crystal & symmetry & system & method & remark & surface energy [J/m2] \\
\hline
tetragonal MgYAu₂ & P4/mmm, tetragonal & (110) slab, film 4.8 angstroms in thickness & PET-OMat-S (machine-learned potential) & - & 0.7 \\
SrMg3SnN4 & Cm & (010) surface, 6.9 Å film & r²SCAN & - & 1.6 \\
orthorhombic Ag₇Cu & Cmmm, orthorhombic & (100) slab, film 15.5 angstroms in thickness & LDA & doubtful: it includes the strain energy of another functional's geometry & 1.3 \\
cubic Mn₂FeGe & F-43m, cubic & (110) slab, film 4.0 angstroms in thickness & PET-OMat-S (machine-learned potential) & - & 1.9 \\
rhombohedral Mg₂Cd₃S₃Te₂ & R3m, rhombohedral & (11-20) slab, film 8.5 angstroms in thickness & SevenNet-l3i5 (machine-learned potential) & - & 0.3 \\
V3Au2 & I4/mmm & (110) surface, 8.6 Å film & r²SCAN & - & 1.8 \\
orthorhombic ScAgSe₂ & P2₁2₁2₁, orthorhombic & (100) slab, film 9.9 angstroms in thickness & r²SCAN+D3(BJ) & doubtful: it includes the strain energy of another functional's geometry & 0.8 \\
rhombohedral CuCrS₂ & R3m, rhombohedral & (11-20) slab, film 5.2 angstroms in thickness & SevenNet-l3i5 (machine-learned potential) & - & 0.5 \\